First-principles data

double perovskite Ba2InSbO6; hybrid DFT (HSE06); theoretical minimum direct energy gap: 2.62 eV
trigonal Ga4V2O9 (P-3c1, no. 165); hybrid DFT (HSE06); theoretical minimum direct energy gap: 2.49 eV; ρ: 5.92 g cm⁻³; energy above the convex hull of competing phases: 50 meV atom⁻¹
monoclinic CaLaNiFeO6 (Pc, no. 7); DFT (r2SCAN); theoretical minimum direct energy gap: 0.71 eV
tetragonal Li2HgSnTe4 (I-42m, no. 121); hybrid DFT (HSE06); theoretical minimum direct energy gap: 1.24 eV; theoretical band gap with SOC: 0.96 eV
Sr4PI5 (C2/m); hybrid DFT (HSE06); theoretical minimum direct energy gap: 2.85 eV
rhombohedral SrZn(CO3)2 (R-3, no. 148); hybrid DFT (HSE06); theoretical minimum direct energy gap: 6.80 eV; theoretical band gap with SOC: 6.09 eV
rhombohedral Ge4As2Te7 (R-3m, no. 166); hybrid DFT (HSE06); theoretical minimum direct energy gap: 0.44 eV; theoretical band gap with SOC: 0.19 eV
tetragonal Ga2SnTe (I-42d, no. 122); hybrid DFT (HSE06); theoretical minimum direct energy gap: 0.60 eV
cubic cesium dodecahydro-closo-dodecaborate (Fm-3, no. 202); hybrid DFT (HSE06); theoretical minimum direct energy gap: 6.47 eV
tetragonal AgIn3Sb2Te2 (P-4m2, no. 115); hybrid DFT (HSE06); theoretical minimum direct energy gap: 0.39 eV
tetragonal KBaBiO4 (I4mm, no. 107); hybrid DFT (HSE06); theoretical minimum direct energy gap: 2.86 eV
beta-Ge3N4 (P63/m); hybrid DFT (HSE06); theoretical minimum direct energy gap: 3.70 eV